DFT results

Calculations on TaMoAs2 [Imm2] ((100)-plane biaxial strain: +2%) with DFT (r2SCAN) yield a density of states within about 0.2 eV of the Fermi level of 0.359 states/eV per atom, a mean Fermi velocity of 4.607 10⁵ m/s, a Drude plasma energy (mean over directions) of 3.542 eV, a resistivity times mean free path, ρλ (mean over directions) of 19.38 10⁻¹⁶ Ω m², an energy relative to the unstrained cell of 12.99 meV/atom and a mean in-plane stress, positive in tension of 6.097 GPa.

Calculations on RuSn2 [I4/mcm] ((100)-plane biaxial strain: +1.6%) with DFT (r2SCAN) yield a density of states within about 0.2 eV of the Fermi level of 0.581 states/eV per atom, an energy relative to the unstrained cell of 7.218 meV/atom and a mean in-plane stress, positive in tension of 3.557 GPa.

With DFT-PBEsol, we obtain for Ni2Al2Ge [P-3m1] a density of states within about 0.2 eV of the Fermi level of 0.259 states/eV per atom, a shear modulus (Hill average) of 83.57 GPa, a Young's modulus (Hill average) of 211.1 GPa, an elastic constant C11 of 249.7 GPa, an elastic constant C12 of 118.3 GPa and an elastic constant C13 of 78.45 GPa.

Calculations on WAlN2 [P3m1] with HISS+SOC yield a density of states within about 0.2 eV of the Fermi level of 0.447 states/eV per atom and a mean Fermi velocity of 2.724 10⁵ m/s.

Calculations on Sc4AsSe3 [Cmmm] (+3% biaxial strain in the (001) plane, other dimensions held) with r2SCAN+rVV10 yield a density of states within about 0.2 eV of the Fermi level of 0.503 states/eV per atom, an energy relative to the unstrained cell of 21.82 meV/atom and a mean in-plane stress, positive in tension of 5.386 GPa.

With DFT-PBEsol, we obtain for Sr3ZnMg3Si2 [P-62m] (in the Sr3ZnAl3Si2 lattice) a density of states within about 0.2 eV of the Fermi level of 0.716 states/eV per atom.

Calculations on yttrium dicarbide [C2/m] with DFT-PBEsol yield a density of states within about 0.2 eV of the Fermi level of 0.116 states/eV per atom, a Drude plasma energy (mean over directions) of 3.063 eV and a resistivity times mean free path, ρλ (mean over directions) of 36.04 10⁻¹⁶ Ω m².

With DFT (r2SCAN), we obtain for Zr2PtPdSi2 [P-6m2] (remark: doubtful: it relaxed to a cell whose proportions differ from the given one's by over 8%) a density of states within about 0.2 eV of the Fermi level of 0.556 states/eV per atom, a shear modulus (Hill average) of 61.92 GPa, a Young's modulus (Hill average) of 164.0 GPa, an elastic constant C11 of 303.8 GPa, an elastic constant C12 of 156.9 GPa and an elastic constant C13 of 122.6 GPa.

With DFT-PBEsol, we obtain for TaNi5 [F-43m] (under uniaxial strain of +2.4% in the [111] direction) a density of states within about 0.2 eV of the Fermi level of 0.758 states/eV per atom, an energy relative to the unstrained cell of 6.499 meV/atom and a uniaxial stress, positive in tension of 7.503 GPa.

Calculations on TiIr2Cu [I4/mmm] with revTPSS yield a density of states within about 0.2 eV of the Fermi level of 0.855 states/eV per atom and a mean Fermi velocity of 3.682 10⁵ m/s.

Calculations on CuSb [Fm-3m] with LAK yield a density of states within about 0.2 eV of the Fermi level of 0.478 states/eV per atom and a mean Fermi velocity of 11.86 10⁵ m/s.

With hybrid DFT (HSE06), we obtain for IrRh2Zn [I-4m2] a density of states within about 0.2 eV of the Fermi level of 0.497 states/eV per atom and a mean Fermi velocity of 4.734 10⁵ m/s.

With DFT-PBEsol, we obtain for Mn3FeNi2 [P4/mmm] (-1.5% biaxial strain in the (110) plane) a density of states within about 0.2 eV of the Fermi level of 0.981 states/eV per atom, a spin polarisation near the Fermi level of 7.67 %, a largest spin moment on one atom of 3.328 μB, an energy relative to the unstrained cell of 5.998 meV/atom and a mean in-plane stress, positive in tension of -5.665 GPa.

With DFT (r2SCAN), we obtain for WRhPtNi [I-4m2] a density of states within about 0.2 eV of the Fermi level of 0.590 states/eV per atom, a mean Fermi velocity of 4.291 10⁵ m/s, a Drude plasma energy (mean over directions) of 4.964 eV, a Drude plasma energy (in the basal plane) of 4.804 eV, a Drude plasma energy (along c) of 5.269 eV and a resistivity times mean free path, ρλ (mean over directions) of 10.27 10⁻¹⁶ Ω m².

Calculations on Ru5Pt3 [P-6m2] with PBEsol+SOC yield a density of states within about 0.2 eV of the Fermi level of 1.090 states/eV per atom.

With hybrid DFT (HSE06), we obtain for YMg3 [P63/mmc] (in the YAl3 lattice) a density of states within about 0.2 eV of the Fermi level of 0.504 states/eV per atom.

Calculations on V2CGe [P63/mmc] (+1.12% shear strain between [1-100] and [11-20]) with DFT-PBEsol yield a density of states within about 0.2 eV of the Fermi level of 0.656 states/eV per atom, an energy relative to the unstrained cell of 0.454 meV/atom and a shear stress of 1.098 GPa.

Calculations on RhNi2Mg3 [P4/mmm] with optB88-vdW yield a density of states within about 0.2 eV of the Fermi level of 0.399 states/eV per atom.

Calculations on Y4RuZn3 [P4/mmm] (in the Y4RuCu3 lattice) with r2SCAN+rVV10 yield a density of states within about 0.2 eV of the Fermi level of 0.749 states/eV per atom.

With SOGGA, we obtain for Ge7C [Amm2] ((001)-plane biaxial strain: -1.6%) a density of states within about 0.2 eV of the Fermi level of 0.127 states/eV per atom, an energy relative to the unstrained cell of 4.422 meV/atom and a mean in-plane stress, positive in tension of -2.266 GPa.

With v2-sregTM, we obtain for Ti3Ir2Si3 [P-62m] a density of states within about 0.2 eV of the Fermi level of 0.683 states/eV per atom.

Calculations on NbIrCuAl [F-43m] (on the lattice of NbCoCuAl) with DFT (r2SCAN) yield a density of states within about 0.2 eV of the Fermi level of 0.203 states/eV per atom and a mean Fermi velocity of 1.872 10⁵ m/s.

With BLYP, we obtain for BaAuZn2Ga [I4mm] a density of states within about 0.2 eV of the Fermi level of 0.517 states/eV per atom.

Calculations on Mo2GaC MAX phase [P63/mmc] (under uniaxial strain of -1% in the [1-100] direction) with hybrid DFT (HSE06) yield a density of states within about 0.2 eV of the Fermi level of 0.433 states/eV per atom, an energy relative to the unstrained cell of 0.812 meV/atom and a uniaxial stress, positive in tension of -2.554 GPa.

Calculations on IrPtAl2 [Cmmm] with N12 yield a density of states within about 0.2 eV of the Fermi level of 0.238 states/eV per atom and a mean Fermi velocity of 9.080 10⁵ m/s.

With hybrid DFT (HSE06), we obtain for AgPdZn2 [P4/mmm] a density of states within about 0.2 eV of the Fermi level of 0.284 states/eV per atom.

Calculations on NbMoSe3Te [P3m1] ((0001)-plane biaxial strain: -3%) with DFT (LDA) yield a density of states within about 0.2 eV of the Fermi level of 0.557 states/eV per atom.

With WC, we obtain for BaMgGe [P4/nmm] a density of states within about 0.2 eV of the Fermi level of 0.114 states/eV per atom.

Calculations on LuAu4Sn [P6/mmm] with DFT (r2SCAN) yield a density of states within about 0.2 eV of the Fermi level of 0.370 states/eV per atom.

With vdW-DF-cx, we obtain for La2Sb [P4/nmm] a density of states within about 0.2 eV of the Fermi level of 1.171 states/eV per atom.

With hybrid DFT (HSE06), we obtain for Ta5V [Cmmm] a density of states within about 0.2 eV of the Fermi level of 1.024 states/eV per atom.

Calculations on W2VSi2 [P4/mbm] with DFT-PBEsol yield a density of states within about 0.2 eV of the Fermi level of 0.797 states/eV per atom, a shear modulus (Hill average) of 102.7 GPa, a Young's modulus (Hill average) of 269.9 GPa, an elastic constant C11 of 333.5 GPa, an elastic constant C12 of 177.2 GPa and an elastic constant C13 of 210.0 GPa.